W vacancy near the interface of a-HfO2 on single-layer WSe2, monolayer WSe2 side of interface 1, 3.2 Å in, site with 6 Se neighbours
functional: HSE06+D3(BJ)
remark: one site in one model; a metastable level; the carrier is trapped on other atoms nearby; the defect moves or rebonds away from this site; this method missed its lab check; includes rebonding
vertical 0→-1 CTL above the VBM of 1L WSe2: 1.41 eV
E(q = -1, geometry of q = 0) − E(q = -1, relaxed geometry): 0.91 eV
vertical -1→0 CTL above the VBM of 1L WSe2: 0.17 eV
E(q = 0, geometry of q = -1) − E(q = 0, relaxed geometry): 0.33 eV
ΔQ between the relaxed geometries of charge states 0 and -1: 18.6 amu^½ Å

W vacancy near the interface of h-BN on single-layer WSe2, monolayer WSe2 side of interface 2, 3.2 Å in, site with 6 Se neighbours
functional: HSE06+D3(BJ)
remark: one site in one model; includes a wider rearrangement of the stack; the carrier is trapped on other atoms nearby; not converged with the cell's size; this method missed its lab check
vertical 0→-1 CTL above the VBM of 1L WSe2: 0.75 eV
E(q = -1, geometry of q = 0) − E(q = -1, relaxed geometry): 0.16 eV
vertical -1→0 CTL above the VBM of 1L WSe2: 0.47 eV
E(q = 0, geometry of q = -1) − E(q = 0, relaxed geometry): 0.13 eV
ΔQ between the relaxed geometries of charge states 0 and -1: 4.2 amu^½ Å